Computed values

Bi2O2S (space group I4/mmm) was studied in HSE06 hybrid DFT, where its computed band gap equals 1.6 eV.
Pb3W2Tc2O13 (space group P1) was studied in r2SCAN+U, where its volume equals 15 Å³ per atom.
NdAgCl4 (space group I41/a) was studied in r2SCAN meta-GGA, where its formation energy equals -2.0 eV per atom.
Within r2SCAN meta-GGA, Mn2CsAsPo (space group I4mm) is found to have a magnetic moment of 0.0 μB per atom.
MnPb2TeO6 (space group Fm-3m) was studied in PBEsol+DMFT at 600 K, paramagnetic, where its largest instantaneous local moment along one axis by DMFT equals 4.79 μB, its paramagnet's largest lasting local moment along one axis by DMFT equals 4.8 μB and its gap of the paramagnet by DMFT equals 2.1 eV.
Within r2SCAN meta-GGA, YSiTe (space group Pnma) is found to have a shear modulus of 30 GPa and a Young's modulus of 75 GPa.
Mn3LiAsTe2 (space group P21/m) was studied in r2SCAN meta-GGA, where its volume equals 25 Å³ per atom.
TaNaF4 (space group P21/c) was studied in r2SCAN+rVV10, where its formation energy equals -2.9 eV per atom.